First-principles data

Compound  Symmetry  Case  Functional  Remark  Result
lead zirconium titanium oxide Pb3ZrTi2O9  Pm  -  rSCAN  -  calculated minimum vertical band gap 2.571 eV
ordered Zn0.75Hg0.25Se  Pm  -1% equibiaxial strain in (010)  PBEsol  -  average volume per atom 23.7 A^3/atom
Fe7Pt8Pd  Cmmm  -  PBE  -  net magnetic moment μ 1.46 Bohr magnetons per atom
molybdenum platinum nickel silicide Mo2Pt4NiSi5  Pm  under uniaxial strain of -2% in the [001] direction  LDA  -  density of states within about 0.4 eV of the Fermi energy 0.477 states/eV per atom
SmCuSn  P63mc  -  PBEsol  doubtful  density of states within about 0.2 eV of the Fermi energy 3.138 states/eV per atom
GeNi6Si2  P-62m  -  PBEsol  -  average volume per atom 11.0 A^3/atom
intermetallic CuAl3  P4/mmm  -  WC  -  formation enthalpy -0.11 eV/atom
HfZrN2  P-6m2  -  PBE  -  formation enthalpy -1.72 eV/atom
intermetallic CuZr  Pm-3m  +3% equibiaxial strain in (111)  SevenNet-0 (machine-learned potential)  -  average volume per atom 18.0 A^3/atom
intermetallic MnFeCo2Ni4  Pmm2  under uniaxial strain of +1% in the [100] direction  PBE  -  distance from cobalt to the furthest atom in its first coordination sphere 2.539 Å; mean ε_trans -0.336 %
hafnium tantalum nitride HfTaN2  P-6m2  under uniaxial strain of +1.5% in the [0001] direction  PBEsol  -  a-axis lattice constant 3.007 Å; c lattice constant 5.590 Å; theoretical density 14.70 g cm⁻³; average nearest-neighbour interatomic distance 2.214 Å; minimum distance from N to its nearest neighbors 2.199 Å; distance from nitrogen to the furthest atom in its first coordination sphere 2.259 Å
lead hafnium tin oxide Pb2HfSnO6  P4/mmm  -  PBE  -  conduction-band effective mass 0.31 m0
intermetallic Ta2AgCu3  P3m1  -  SevenNet-0 (machine-learned potential)  -  average volume per atom 15.5 A^3/atom
BInNSb  P-6m2  -  PBE+D3(BJ)  -  theoretical density 5.660 g cm⁻³; average nearest-neighbour interatomic distance 2.112 Å; a-axis lattice constant 3.657 Å; c lattice constant 6.620 Å; mean distance between the indium site and the 3 closest atoms 2.112 Å
molybdenum sulfide MoS2  -  freestanding sheet, biaxial strain ε∥ = +1%  PBEsol  -  strain energy 2.351 meV atom⁻¹; avg. in-plane σ2D (tension > 0) 1.425 N/m
HfZr3S8  P-42m  -  PBE  -  theoretical density 4.748 g cm⁻³; average nearest-neighbour interatomic distance 2.542 Å; a-axis lattice constant 6.278 Å; c lattice constant 6.288 Å; mean distance between the sulfur site and the 2 closest atoms 2.617 Å
lead zinc tin selenide PbZnSnSe4  I-4  under uniaxial strain of -1% in the [001] direction  PBEsol  -  calculated bandgap 0.48 eV
Pd2Ni2GeSi3  Pm  -  PET-OMat-S (machine-learned potential)  -  Voigt–Reuss–Hill shear modulus 55.95 GPa; E_VRH 148.5 GPa
cadmium tin oxide CdSnO3  R32  -  PBE  -  formation enthalpy -1.38 eV/atom
Sr2NbTiO6  P4/mmm  -  r²SCAN  -  density of states within about 0.2 eV of the Fermi energy 0.192 states/eV per atom
tantalum tungsten molybdenum phosphide TaW2MoP4  Cm  -  PBEsol  -  average volume per atom 14.5 A^3/atom
SbGa2PAs2  Imm2  -  PBE  -  average volume per atom 26.4 A^3/atom
intermetallic Au3Cu3Sn2  P-6m2  -  MACE-MPA-0 (machine-learned potential)  -  Voigt–Reuss–Hill shear modulus 9.55 GPa; E_VRH 27.67 GPa; second-order elastic constant C11 86.65 GPa; second-order elastic constant C12 83.04 GPa; second-order elastic constant C13 89.44 GPa; second-order elastic constant C33 139.8 GPa
ordered Ga0.8Al0.2As  Imm2  -2.25% axial strain along [100] at fixed cross-section  PBEsol  -  harmonic average of the effective mass of holes over crystal directions 0.111 m0; uniaxial stress σ (positive in tension) -3.194 GPa